YAgSi in Pnma, (001) surface plane, 11.9 Å thick film by DFT (r2SCAN) → ⟨d_NN⟩ 2.724 Å, slab thickness d between the centres of the outermost atoms 10.83 Å, shortest interatomic distance 2.628 Å
Ag₂SiTe₃ in P2₁/c, (010) surface plane, 3.6 Å thick film by DFT (PBEsol) → ⟨d_NN⟩ 2.532 Å, slab thickness d between the centres of the outermost atoms 2.737 Å, shortest interatomic distance 2.432 Å
Mg₅In₂Sn₂ in C2/m, (001) surface plane, 12.4 Å thick film by DFT (r2SCAN) → ⟨d_NN⟩ 3.046 Å, slab thickness d between the centres of the outermost atoms 10.83 Å, shortest interatomic distance 2.986 Å
Zn₃SSeTe in Imm2, (100) surface plane, 4.0 Å thick film by DFT (r2SCAN) → ⟨d_NN⟩ 2.345 Å, slab thickness d between the centres of the outermost atoms 3.857 Å, shortest interatomic distance 2.239 Å
LaFeCN in P4/nmm, (100) surface plane, 9.0 Å thick film by DFT (r2SCAN) → ⟨d_NN⟩ 1.834 Å, slab thickness d between the centres of the outermost atoms 7.360 Å, shortest interatomic distance 1.344 Å
Ti2VGe2 in P4/mbm, (100) surface, 13.1 Å film by DFT (r2SCAN) → ⟨d_NN⟩ 2.553 Å, slab thickness d between the centres of the outermost atoms 12.04 Å, shortest interatomic distance 2.506 Å
Ni4Si in I4/m, (110) surface, 11.5 Å film by DFT (r2SCAN) → ⟨d_NN⟩ 2.371 Å, slab thickness d between the centres of the outermost atoms 10.41 Å, shortest interatomic distance 2.327 Å
NaMnSi₂O₆ in C2/c, (001) surface plane, 10.4 Å thick film by DFT (r2SCAN) → ⟨d_NN⟩ 1.685 Å, slab thickness d between the centres of the outermost atoms 10.05 Å, shortest interatomic distance 1.558 Å
La₃IrAu in Cmcm, (110) surface plane, 11.9 Å thick film by DFT (r2SCAN) → ⟨d_NN⟩ 2.826 Å, slab thickness d between the centres of the outermost atoms 10.38 Å, shortest interatomic distance 2.612 Å
TiSnS₃Se in Cm, 2D sheet, 1L by r2SCAN+D3(BJ) → ⟨d_NN⟩ 2.493 Å, distance between the outermost atomic planes 3.023 Å, cell parameter a 3.574 Å, b 6.315 Å
SrIrNiSb₂ in P4/nmm, (100) surface plane, 13.6 Å thick film by DFT (r2SCAN) → ⟨d_NN⟩ 2.667 Å, slab thickness d between the centres of the outermost atoms 12.11 Å, shortest interatomic distance 2.444 Å
Tl₂CdGeS₄ in I4̄2m, (001) surface plane, 16.2 Å thick film by DFT (r2SCAN) → ⟨d_NN⟩ 2.507 Å, slab thickness d between the centres of the outermost atoms 15.84 Å, shortest interatomic distance 2.192 Å
TlCuZrSe₃ in Cmcm, (110) surface plane, 11.0 Å thick film by hybrid DFT (HSE06) → ⟨d_NN⟩ 2.561 Å, slab thickness d between the centres of the outermost atoms 10.27 Å, shortest interatomic distance 2.329 Å
BaGd₂PdO₅ in P4/mbm, (101) surface plane, 6.5 Å thick film by DFT (PBEsol) → ⟨d_NN⟩ 2.148 Å, slab thickness d between the centres of the outermost atoms 5.590 Å, shortest interatomic distance 1.912 Å
SrCa2Ga2 in I4/mmm, (100) surface, 7.3 Å film by DFT (r2SCAN) → ⟨d_NN⟩ 2.877 Å, slab thickness d between the centres of the outermost atoms 5.675 Å, shortest interatomic distance 2.334 Å
In₅P₃As₂ in R3̄m, (112̄0) surface plane, 7.8 Å thick film by DFT (r2SCAN) → ⟨d_NN⟩ 2.640 Å, slab thickness d between the centres of the outermost atoms 6.227 Å, shortest interatomic distance 2.604 Å
nickel monogermanide, (101̄0)-oriented film, approximately 10 Å thick, with Co on the outermost Ni sites by DFT (PBEsol) → ⟨d_NN⟩ 2.386 Å, distance between the outermost atomic planes 8.545 Å, minimum distance d_min from a substitution site to any atom in the rest of the slab 2.286 Å
Zr₂O, (010)-oriented film, approximately 8 Å thick, with Hf on the outermost Zr sites by DFT (PBEsol) → ⟨d_NN⟩ 2.213 Å, distance between the outermost atomic planes 7.082 Å, minimum distance d_min from a substitution site to any atom in the rest of the slab 2.148 Å
Ge₆SiC in Cm, (010) surface plane, 3.8 Å thick film by DFT (r2SCAN) → ⟨d_NN⟩ 2.125 Å, slab thickness d between the centres of the outermost atoms 3.228 Å, shortest interatomic distance 1.776 Å
NiAuSn₄ in P2₁/c, (001) surface plane, 6.6 Å thick film by DFT (r2SCAN) → ⟨d_NN⟩ 2.610 Å, slab thickness d between the centres of the outermost atoms 4.253 Å, shortest interatomic distance 2.544 Å
TaMoS2Se2 in P2/m, sheet, 2 layers by r2SCAN+D3(BJ) → ⟨d_NN⟩ 2.465 Å, distance between the outermost atomic planes 9.422 Å, average spacing between adjacent layers 6.139 Å
BaCu2Si in P63/mmc, (10-10) surface, 7.2 Å film by DFT (r2SCAN) → ⟨d_NN⟩ 2.531 Å, slab thickness d between the centres of the outermost atoms 6.001 Å, shortest interatomic distance 2.322 Å
InGaNAs in Cm, (010) surface plane, 5.5 Å thick film by DFT (r2SCAN) → ⟨d_NN⟩ 2.087 Å, slab thickness d between the centres of the outermost atoms 4.743 Å, shortest interatomic distance 1.838 Å
Hg3Zn2Te5 in C2, (100) surface, 15.0 Å film by hybrid DFT (HSE06) → ⟨d_NN⟩ 2.650 Å, slab thickness d between the centres of the outermost atoms 15.12 Å, shortest interatomic distance 2.459 Å